DFT results

Q: What does r2SCAN+rVV10 give for the Y-Mn-Bi compound Y₆MnBi₂ in P6̄2m, No. 189?
A: The net magnetization is 0.15 μB/atom.